DFT results

tetragonal Ta₅Fe (P4/mmm, no. 123) by HSE06 (remark: doubtful: it includes the strain energy of another functional's geometry) -> E_form 0.05 eV/atom
monoclinic Ba₂Pt₂Al₃ (C2/m, no. 12) by r²SCAN -> E_form -0.84 eV/atom
AsP3Te6 (Cm) by rVV10 -> E_form 0.13 eV/atom
tetragonal Sc₂HfCu (P4/mmm, no. 123) by PET-OMAD-S (machine-learned potential) -> E_form -0.12 eV/atom
monoclinic Zr₂TiSe₃Te₃ (Cm, no. 8) by r2SCAN+D3(BJ)+SOC (remark: doubtful: it includes the strain energy of another functional's geometry) -> E_form -1.22 eV/atom
CsKSiH6 (F-43m) by r²SCAN -> E_form -0.25 eV/atom
monoclinic Ba₂SiSe₃S₂ (Cm, no. 8) by MACE-MPA-0 (machine-learned potential) -> E_form -1.24 eV/atom
tetragonal ordered Ta₀.₂Nb₀.₈Mn (P4/mmm, no. 123) by r²SCAN -> E_form -0.03 eV/atom
NdIrInAl3Ga (Fmmm) by PBEsol (remark: not the ground state) -> E_form -0.60 eV/atom
monoclinic Zn₂TaN₃ (C2/m, no. 12) by PET-OMAD-S (machine-learned potential) -> E_form -0.45 eV/atom
cubic Ti₄Au₄AlTl₃ (P4̄3m, no. 215) by PET-OMat-S+D3(BJ) (machine-learned potential) -> E_form -0.11 eV/atom
Zn2GaPN4 (I-4) by HSE06 (remark: doubtful: it includes the strain energy of another functional's geometry) -> E_form -0.51 eV/atom
tetragonal Zr₇TiCo₂Ag₆ (I4mm, no. 107) by PBEsol -> E_form -0.12 eV/atom
Hf3SiC (Cmcm) by r²SCAN -> E_form -0.89 eV/atom
monoclinic CsKLaBiSe₄ (P2/m, no. 10) by TM -> E_form -1.33 eV/atom
orthorhombic MgAlInTe₄ (Ama2, no. 40) by r²SCAN -> E_form -0.65 eV/atom
hexagonal YH3O3 (P63/m) by MACE-MPA-0 (machine-learned potential) -> E_form -2.10 eV/atom [lab value: formation enthalpy -1435 kJ/mol, or -2.125 eV/atom (298 K)]
CaLa2P (R-3m) by PET-OMat-S (machine-learned potential) -> E_form -0.74 eV/atom
orthorhombic KCuS (Pnma, no. 62) by PBEsol+D3 (remark: doubtful: it includes the strain energy of another functional's geometry) -> E_form -0.70 eV/atom
V6Fe7 (R-3m) by SOGGA (remark: doubtful: it includes the strain energy of another functional's geometry) -> E_form -0.11 eV/atom
monoclinic CsRbH₂Br₂Cl₂ (C2, no. 5) by PBEsol -> E_form -1.27 eV/atom
Cu3CoSe4 (P-43m) by r²SCAN (remark: doubtful: it includes the strain energy of another functional's geometry) -> E_form -0.19 eV/atom
hexagonal Y₃PdIn₂Al₃ (P6̄2m, no. 189) by r²SCAN -> E_form -0.74 eV/atom
monoclinic WV₃Se₈ (Cm, no. 8), 2D sheet, 1-layer-thick film by r2SCAN+rVV10 (remark: doubtful: it includes the strain energy of another functional's geometry) -> E_form -0.70 eV/atom
triclinic RbSnTe₂S (P1̄, no. 2) by HSE06 -> E_form -0.64 eV/atom
hexagonal Hf₄BiAsP₂ (P6̄m2, no. 187) by MACE-MPA-0 (machine-learned potential) -> E_form -1.00 eV/atom
triclinic LaPd₈In₂ (P1̄, no. 2) by HSE06 (remark: doubtful: it includes the strain energy of another functional's geometry) -> E_form -0.72 eV/atom
trigonal Na₃Bi (P3̄c1, no. 165) by LDA (remark: doubtful: it includes the strain energy of another functional's geometry) -> E_form -0.42 eV/atom [lab value: Na3Bi (hexagonal, P63/mmc): formation enthalpy -45.5 kcal/mol (298 K)]
ZrTi2SnSe8 (C2/m) by r²SCAN (remark: doubtful: it includes the strain energy of another functional's geometry) -> E_form -1.09 eV/atom
monoclinic Ga₄Al₄As₆BiSb (Pm, no. 6) by r²SCAN -> E_form -0.39 eV/atom
monoclinic Ba₅SeS₃Te (Cm, no. 8) by PET-OMAD-S (machine-learned potential) -> E_form -2.00 eV/atom
Sc2IrNi3 (R-3m) by HSE06 -> E_form -0.60 eV/atom